DFT results

[r2SCAN] Sc16Co24Ir7As (space group C2/m), (20-1) surface: surface energy = 1.94 J/m²
[r2SCAN] O-phase Ti₂NbAl(001) surface: surface energy = 2.23 J/m²
[PBEsol] Ta3Ga2N (space group P4132), (210) surface: surface energy = 2.22 J/m²
[r2SCAN] Cu2MgSiSe3S (space group Cm), (111) surface: surface energy = 0.51 J/m²
[r2SCAN] LuRh₂Tl(211) surface (space group No. 225): surface energy = 1.57 J/m²
[r2SCAN+rVV10] BiPdTe (space group P213), (100) surface: surface energy = 0.65 J/m²
[r2SCAN] Zn₁₆Si₁₆Sb₃₁O(110) surface (space group No. 5): surface energy = 0.57 J/m²
[RPBE] IrIn₃(101) surface (space group No. 136): surface energy = 0.53 J/m²
[r2SCAN] aluminium nitride (AlN) (space group No. 225), (100) surface plane: surface energy = 1.54 J/m²
[r2SCAN] BaCuTe₂(110) surface (space group No. 129): surface energy = 0.31 J/m²
[r2SCAN+rVV10] ThOsB₄(110) surface (space group No. 65): surface energy = 2.70 J/m²
[r2SCAN] LiCu₃Ru₂O₆(131̄) surface (space group No. 12): surface energy = 1.04 J/m²